DFT results

Calculations on rhombohedral Sr₂AuP in R3m, #160 with DFT (PBEsol) yield a volume of 30.4 Å³ per atom.
With SCAN+rVV10, we obtain for orthorhombic Ca₂Co₄Si₂GeSb in Amm2, #38 (remark: doubtful: it includes the strain energy of another functional's geometry) an energy of mixing from CaCo2SiGe and CaCo2SiSb in the I4mm structure of 10.47 meV/atom.
With B3LYP, we obtain for monoclinic Hf₂GeS₄Se₂ in Cm, #8 (under uniaxial strain of -1.5% in the [010] direction, other dimensions fixed) a theoretical band gap of 1.28 eV.
With SCAN+rVV10, we obtain for AlAsSiSe in P3m1 a volume of 24.0 Å³ per atom.